Computed values

Compound & Space group & System & Method & Calculated band-gap energy [eV] \\
\hline
cesium niobium chloride (CsNbCl6) & R-3, #148 & 6 GPa & LDA (VWN) & 2.0 \\
cesium zinc fluoride (Cs2ZnF5) & P4/mmm, #123 & - & optB88-vdW & 0.0 \\
InGaAl4P6 & P3m1 & - & HSE06 & 1.9 \\
Ge3Si6C & Cm, #8 & +3% [001] uniaxial strain, lateral dimensions fixed & HSE06 & 0.6 \\